DFT results

Within HSE12s, Bi incorporated on the Si sublattice in CdNa2SiSe4 in I-4, tetragonal (1 out of 4) is found to have a calculated largest E_g near the Fermi energy of 1.397 eV, a calculated E_LUMO − E_HOMO of 0.588 eV, a total spin moment m_s of the cell of 1 Bohr magnetons and a largest atomic spin magnetic moment of 0.140 Bohr magnetons.
Within DFT-LDA, PdRhV6 in Pm-3, cubic is found to have an electronic density of states near the Fermi level (within about 0.4 eV) of 1.189 states/eV per atom.
Within HSE03+SOC, a neutral W-on-Se antisite (site 3 of 6) in a sheet of PdZrWSe6 (27-atom cell) is found to have a workfunction of 5.36 eV.
The (100) surface of AuSn in Pnma (17.3 Å film) was studied in HSE06 hybrid DFT, where its electronic density of states near the Fermi level (within about 0.2 eV) equals 0.385 states/eV per atom.
Ni incorporated on the Ir sublattice (site 2 of 2) in Ir6CrTi in P-6m2, hexagonal (1 out of 18) was studied in HSE06 hybrid DFT, where its energy of substitution equals 0.77 eV.
Si substituting for Ga (site 2 of 2) in Ga3Al5P8 in Amm2 (1 in 6) was studied in r2SCAN meta-GGA (remark: doubtful), where its energy of substitution equals 1.56 eV.
Within HISS, rutile iridium oxide is found to have a calculated E_g of 0.00 eV. Measurements on it find a band gap of 0 eV (rutile, metallic, no gap).
Within HSE12s, CuAg5 in P-3m1, trigonal is found to have an electronic density of states near the Fermi level (within about 0.2 eV) of 0.236 states/eV per atom.